PBE0-D3(BJ) predicts that gaseous MoO2Cl2(NCMe) (NCMe: acetonitrile) has a dipole moment of 7.89 D, a HOMO energy of -8.83 eV, a calculated HOMO-LUMO gap of 6.15 eV, a zero-point energy of 147.8 kJ/mol, a standard entropy at 298 K of 446 J/(mol K) and a harmonic wavenumber of the strongest infrared band of 1021 cm-1. r2SCAN+rVV10 gives the reaction O-H* + MoCp2H2 → O-MoH(C5H5)2* + H2 (MoCp2H2 = bis(cyclopentadienyl)dihydridomolybdenum) at a full inhibitor layer of (dimethylamino)trimethylsilane (bound by SiMe3(NMe2) + H* → SiC3H9* + C2H7N; 2.8 per nm²), less one molecule per cell, on a-SiO₂ with an OH site density of 4.1 sites/nm² (surface cell area 1.45 nm²) (remark: a spectator ligand has slipped on or left its metal; one patch of a glass that a learned potential made; the slab has a lower form) a reacting H-H distance at the transition state of 0.83 Å, a reacting Mo-O distance at the transition state of 2.35 Å, a reacting O-H distance at the transition state of 1.66 Å and a reacting Mo-H distance at the transition state of 1.91 Å. PBE0-D3(BJ)//ωB97X-D3(BJ) gives the gas-phase dissociative ionization e⁻ + SnF(dmamp) → Sn(dmamp)⁺ + F + 2 e⁻ (dmamp: 1-dimethylamino-2-methyl-2-propoxo) (remark: not checked against measurements) a thermochemical threshold energy at 0 K of 10.66 eV. PBEsol ΔSCF on HSE06 geometries predicts that an O atom (bonded to 2 Si at 1.62 to 1.63 Å with an angle of 139°; 3.3 Å from the defect's centre; 1.6 Å into the amorphous SiO2 from the interface) at a Si dangling bond (backed by three Si, a centre of the Pb family) (charge 0; spin moment 1 μB; 1.3 Å into the Si from the interface) in a stack of SiO2 on Si(001) (model 2) (remark: atoms' shifts narrowly missed their lab check; one small model of the interface) has an initial-state part of the O 1s shift (relative to the mean line inside the amorphous SiO2 without the defect) of 0.21 eV and a final-state (screening) part of the O 1s shift (relative to the mean line inside the amorphous SiO2 without the defect) of -0.90 eV. DFT-LDA predicts that Ga- and F-doped o-Hf₀.₅Zr₀.₅O₂ (Pca2₁), Ga on 6.25% of cation sites and F on 3.12% of anion sites (fully relaxed, one Hf₁₅Zr₁₅Ga₂O₆₂F₂ special quasirandom structure (SQS), single-domain, x_1 along the long axis and x_3 along P, with P referenced to fluorite) (remark: not checked against measurements) has a piezoelectric constant d33 of -2.7 pm/V, a piezoelectric constant d31 of -2.9 pm/V, a piezoelectric constant d32 of -2.0 pm/V, a piezoelectric constant d15 of -4.8 pm/V, a piezoelectric constant d24 of 9.7 pm/V and a piezoelectric constant d33,f of a clamped film (along c) of -4.25 pm/V. HSE06 on r2SCAN geometries gives Se_N at the ESF on the (0001) plane in GaN in P6₃mc (q = +1) (remark: not checked against measurements) a segregation energy (on the site nearest the fault plane, negative if bound, from the side of the polar fault on which the guest's energy is lower) of 0.117 eV and a segregation energy (on the lowest site near the fault, negative if bound, from the side of the polar fault on which the guest's energy is lower) of -0.040 eV. CCSD(T)//ωB97X-D3(BJ) predicts that the gas-phase dissociative electron attachment e⁻ + AlMe3(PH3) → AlMe2(PH3) + CH3⁻ (remark: not checked against measurements) has a thermochemical threshold energy at 0 K of 3.49 eV. r²SCAN predicts that substitutional sodium on an tungsten site in a-W₂C (unweighted average over sites) (remark: a learned potential made the glass) has a Bader charge of Na of 0.77 e, a Bader volume of Na of 6.5 Å³, a magnetic moment of Na of 0.0 μB and a distance from Na to its nearest atom of 2.33 Å. transition-state theory on rev-vdW-DF2//r2SCAN+rVV10 gives the reaction [C2H3O2]* + HfCp2Cl2 → Cl* + [C2H3O2]Hf(C5H5)2Cl* (HfCp2Cl2 = dichlorobis(cyclopentadienyl)hafnium) at a full inhibitor layer of acetic acid (bound by AcOH + OH* → C2H3O2* + H2O; 6.7 per nm²) on amorphous HfO2 with 6.7 OH per nm² (1.19 nm² cell, gas at 10 Pa) (remark: not checked against measurements; a higher saddle may lie on the way; an unconfirmed saddle; in the adsorbed product the ligand only bridges to the surface; one patch of a glass that a learned potential made; with estimated vibrations) a log10 of the reverse rate constant in s⁻¹ (250 °C) of 11.3. r²SCAN gives an In atom (bonded to 6 O; 3.95 Å from the defect) at an O vacancy holding one H (charge -1; as H on metal; the missing O was bonded to 1 In, 2 Ga and 1 Zn; nearest metals Ga at 2.0 Å, Zn at 2.0 Å, Ga at 2.2 Å, In at 2.4 Å and Zn at 3.3 Å) in amorphous form of InGaZnO₄ (remark: not checked against measurements; a learned potential made the glass; it may ionize in a larger cell; metals trap two of the electrons, and in HSE06 such forms are almost never as stable as charge +1; without the cell's charged background, about 0.2 eV higher per unit of positive charge; with the core hole its sign may differ) an initial-state In 1s binding-energy shift (relative to its element's mean in the defect-free film) of -0.13 eV and an initial-state In 1s binding-energy shift (relative to the same atom without the defect) of -0.08 eV. PBE0-D3(BJ) on r2SCAN+rVV10 geometries gives the reaction Si-CH3 + HCl → Si-Cl + CH4 of one molecule with one Si-CH3 bond in organosilicate glass (SiCOH) with two methyl groups to three Si (modelled as Si27C18O45H54) (at one 1.85 Å bond picked for a low product, with the attacked Si bonded to 3 O and 1 C, and the leaving C to 3 H and 1 Si at angles of 111°, 111° and 111° to the bond) (remark: barely checked against measurements; the glass is a bond-switching model; probably about 0.2 eV too low, to judge by coupled cluster on molecules) a transition-state energy (relative to the free gas and the empty glass) of 1.84 eV and an activation barrier (from the molecule's lowest state beside the bond) of 2.13 eV. r2SCAN+rVV10//rev-vdW-DF2 predicts that the reaction Ti(C6H6)* → Ti(cyclo[CCHCHCHCHCH])* + H* on Si-terminated C49-TiSi2(021) (axes a < c < b) (remark: the same calculation in rev-vdW-DF2 missed its lab check) has an activation barrier from the adsorbed reactant of 2.10 eV.